{"compound": "Ru(0001), with a quarter layer of O in hcp hollows (2×2)", "system": "C atom (in C2H6ClSi; bonded to 3 H and Si; one of 2 alike) of reacted SiMe2Cl2 (split into C2H6ClSi (on O and Ru) and Cl (on Ru)), coverage 0.99 per nm²", "method": "r2SCAN ΔSCF on r2SCAN+rVV10 geometries", "remark": "not checked against measurements; other products may be lower", "initial-state part of the C 1s shift (relative to C bonded to 3 H and Si in gaseous SiMe2Cl2, after adding the adsorbate-free surface's work function) [eV]": 0.69}